Relaxed structures from a DFT study of an ordered monolayer of the phosphonic acid C6H2F5O3P (R-PO(OH)2 → RPO3H* + H*, R = pentafluorophenyl, H* on a surface anion) on bare AlN(10-10)

They can include metastable forms, forms that only their symmetry keeps from distorting, and reference structures, such as a clean host or a free molecule. Many lattices were held, and may come from another functional. Learned potentials proposed many of the starting structures, and made any amorphous part.

A slab (40 Al, 12 C, 10 F, 4 H, 40 N, 6 O and 2 P atoms), relaxed in rev-vdW-DF2 with the first 40 atoms held:
114
Lattice="-13.2937 -1.4621 0 -0.3952 -5.8486 0 0 0 36" pbc="T T F"
N -5.389 -6.379 1
N -13.207 -4.917 1
N -2.651 -4.917 1
N -10.469 -3.455 1
N -7.731 -1.993 1
Al -12.383 -6.46 1.201
Al -9.645 -4.998 1.201
Al -6.907 -3.536 1.201
Al -4.17 -2.074 1.201
Al -1.432 -0.612 1.201
N -10.665 -6.383 1.84
Al -4.295 -5.133 1.763
N -7.927 -4.92 1.84
Al -12.113 -3.671 1.763
Al -1.557 -3.671 1.763
N -5.19 -3.458 1.84
Al -9.376 -2.209 1.763
N -13.008 -1.996 1.84
N -2.452 -1.996 1.84
Al -6.638 -0.747 1.763
N -4.031 -5.627 3.64
N -11.849 -4.165 3.64
N -1.293 -4.165 3.64
N -9.112 -2.703 3.64
N -6.374 -1.241 3.64
Al -10.961 -5.829 3.68
Al -0.405 -5.829 3.68
Al -8.223 -4.367 3.68
Al -5.485 -2.905 3.68
Al -2.747 -1.443 3.68
N -12.045 -7.092 4.535
Al -5.674 -5.846 4.512
N -9.308 -5.63 4.535
Al -2.936 -4.384 4.512
N -6.57 -4.168 4.535
Al -10.754 -2.921 4.512
Al -0.198 -2.921 4.512
N -3.832 -2.706 4.535
Al -8.017 -1.459 4.512
N -1.094 -1.244 4.535
Al -12.326 -6.561 6.345
N -5.412 -6.356 6.33
Al -9.579 -5.109 6.345
N -13.223 -4.885 6.349
N -2.663 -4.902 6.326
Al -6.852 -3.649 6.343
N -10.477 -3.435 6.328
Al -4.118 -2.18 6.34
N -7.738 -1.967 6.331
Al -1.37 -0.731 6.354
N -10.678 -6.352 7.246
Al -4.313 -5.11 7.222
Al -1.591 -3.654 7.233
Al -12.117 -3.63 7.227
N -5.214 -3.428 7.246
Al -9.382 -2.182 7.217
N -2.479 -1.982 7.231
N -7.935 -4.903 7.26
N -13.007 -1.955 7.254
Al -6.643 -0.733 7.261
Al -10.955 -5.847 9.046
N -4.04 -5.618 8.996
Al -5.481 -2.914 9.048
N -9.107 -2.699 8.997
Al -8.219 -4.361 9.052
N -11.831 -4.177 9.071
N -1.307 -4.186 9.078
Al -2.726 -1.42 9.051
N -6.372 -1.248 9.098
Al -0.039 -0.009 9.095
Al -0.275 -2.801 9.707
N -12.038 -7.109 9.913
N -9.297 -5.644 9.903
N -6.553 -4.198 9.93
Al -10.726 -2.921 9.939
N -3.819 -2.72 9.871
N -1.106 -1.256 9.867
Al -5.629 -5.863 9.979
Al -2.966 -4.412 9.965
Al -8.028 -1.476 9.961
H -12.089 -6.869 10.924
H -9.48 -5.392 10.894
H -6.728 -3.895 10.906
H -3.961 -2.417 10.852
O -5.08 -6.299 11.599
O -10.275 -3.269 11.605
O -8.042 -2.082 11.625
O -3.049 -4.787 11.67
P -9.407 -2.218 12.425
O -10.501 -6.765 12.607
P -4.126 -5.486 12.581
F -8.003 -4.847 12.593
F -0.579 -0.193 12.69
C -1.37 -1.071 13.36
C -2.765 -0.926 13.439
O -4.855 -4.571 13.481
C -8.35 -4.363 13.818
F -12.654 -3.704 13.873
C -8.98 -3.119 13.922
C -0.701 -2.113 14
C -3.442 -1.837 14.264
F -4.774 -1.728 14.411
F -7.516 -6.371 14.775
C -1.412 -3.005 14.801
C -8.072 -5.157 14.919
C -2.788 -2.851 14.963
C -9.308 -2.678 15.209
F -0.766 -3.998 15.441
F -9.915 -1.49 15.409
F -3.448 -3.665 15.801
C -8.41 -4.689 16.189
C -9.021 -3.446 16.336
F -8.152 -5.444 17.269
F -9.34 -2.998 17.566
